{"compound": "rhenium", "space_group": "P6₃/mmc, #194", "system": "freestanding 1.25-nm-diameter nanowire oriented along the [21̄1̄0] direction, longitudinal transport at 300 K, 23 atoms per period", "method": "PBEsol on rescaled r2SCAN geometries", "remark": "not checked against measurements", "ballistic Landauer conductance [G₀]": 18.9, "ballistic conductance normalised to cross-sectional area [×10¹⁵ S/m²]": 1.20, "Sharvin conductance per unit area relative to the bulk value": 1.04, "conductivity relative to bulk at the same constant relaxation time": 0.827}